Computed values

Crystal & Space group & Theory & Result \\
\hline
K$_{4}$FeP$_{2}$S$_{8}$ & P-1 & r²SCAN+rVV10 & hole effective mass along b 4.8 m0; hole effective mass m$_{h}$* at 3° to the [10−1] axis 35 m0 \\
CsRbTl2Te2 & P-3m1 & r²SCAN+rVV10 & m$_{h}$* (ab plane) 0.61 m0; hole effective mass along the c axis 0.98 m0 \\
Cs$_{2}$BaSnO$_{4}$ & I-4 & r²SCAN+rVV10 & m$_{h}$* (ab plane) 2.7 m0; hole effective mass along the c axis 49 m0 \\
MnSb2S4 & Pnma & r2SCAN & hole effective mass along b 1.2 m0; hole effective mass along the c axis 1.8 m0; hole effective mass along a 2.7 m0 \\
Gd$_{2}$PuO$_{6}$ & P-3m1 & r2SCAN & m$_{h}$* (ab plane) 1.7 m0; hole effective mass along the c axis 39 m0 \\
C16H13BrO2S & P-1 & r²SCAN+rVV10 & hole effective mass m$_{h}$* at 14° to the [01−1] axis 1.7 m0; m$_{h}$* (13° from a*) 4.2 m0; hole effective mass m$_{h}$* at 19° to the [011] axis 14 m0 \\
BaSiTe3 & P-1 & r²SCAN+rVV10 & hole effective mass at 17° from the b axis 0.32 m0; hole effective mass m$_{h}$* at 17° to the [1−11] axis 1.1 m0; hole effective mass m$_{h}$* at 16° to the [10−1] axis 4.8 m0 \\
OsBr$_{6}$Cl$_{2}$ & P2$_{1}$/c & r²SCAN+rVV10 & m$_{h}$* (25° from a*) 1.6 m0; hole effective mass along b 2.1 m0 \\
MnBrCl & C2/m & r²SCAN+U+rVV10 & hole effective mass along b 0.63 m0; effective mass of holes at 8° to the ab-plane normal 23 m0; hole effective mass m$_{h}$* at 8° from [100] 32 m0 \\
Ni$_{2}$Mn$_{3}$Ti(PO$_{4}$)$_{6}$ & P1 & r²SCAN+U & effective mass of holes at 2° to the ab-plane normal 4.8 m0; hole effective mass at 22° from the b axis 35 m0 \\
Tl$_{2}$OsCl$_{6}$ & C2/m & r²SCAN+rVV10 & hole effective mass along a 2.8 m0; hole effective mass along the c axis 4.8 m0; hole effective mass along b 7.5 m0 \\
MgNiP2O7 & P-1 & r²SCAN+U & hole effective mass m$_{h}$* at 6° to the [111] axis 7.5 m0; hole effective mass m$_{h}$* at 27° to the [1−1−1] axis 13 m0; hole effective mass m$_{h}$* at 2° to the [01−1] axis 24 m0 \\